In3NP2 [P3m1], +1.6% biaxial strain in the (0001) plane by HSE06 => calculated band gap 0.00 eV
Zr3W2 [I4/mmm], on the lattice of Ta3W2 by HSE06 (remark: doubtful: the k-mesh, or the interpolation on it, may be too coarse) => density of states within about 0.2 eV of the Fermi level 1.035 states/eV per atom
Co4ZnSi3 [R3], -2.4% biaxial strain in the (0001) plane by SevenNet-l3i5 (machine-learned potential) => volume 11.0 Å³ per atom
Ge2Ga2Te5 [P-3m1] by HSE06 (remark: doubtful: it includes the strain energy of another functional's geometry) => energy of formation -0.14 eV per atom
ScAgSe2 [R-3m] by PBEsol => energy of formation -1.04 eV per atom
CsNaLiSb [P21/m] by HSE06 => mean electron mass 0.20 electron masses
Sc4Ir3 [R-3m], +0.5% uniaxial strain along [11-20] by r²SCAN => volume 18.6 Å³ per atom
TeSeO4 [Ima2], -3% biaxial strain in the (100) plane by r²SCAN => hole mass (harmonic mean over directions) 1.417 m_e, energy relative to the unstrained cell 8.030 meV/atom, mean in-plane stress, positive in tension -2.595 GPa
SiGe5O12 [Cm] by optPBE-vdW => calculated smallest direct gap 3.648 eV
SrHfSb2 [R-3m] by mBEEF => energy of formation -0.78 eV per atom
BaCoZnAl [R3m] by HSE06 => density of states within about 0.2 eV of the Fermi level 0.612 states/eV per atom, mean Fermi velocity 4.756 10⁵ m/s
Nb3Fe2Cu [P4/mmm] by PBEsol => net moment 0.31 μB per atom
C4H2N2Se4 [P21/c], at 4.5 GPa by r²SCAN+rVV10 => volume 13.0 Å³ per atom
RbKSc2P2O [I4mm] by PBEsol => volume 22.2 Å³ per atom
PdCoCu4 [Pmmm] by PBEsol => density 9.834 g/cm³, mean distance to the nearest neighbour 2.495 Å, lattice constant a 2.578 Å, lattice constant b 3.545 Å, lattice constant c 7.751 Å, mean distance from the Cu site to its 12 nearest neighbours 2.555 Å
SnZrVTe6 [Cm] by PBEsol+DMFT => largest lasting moment of a d shell in the paramagnet 1.509 μB, largest instantaneous moment of a d shell 2.307 μB, mass enhancement of the quasiparticles 1.849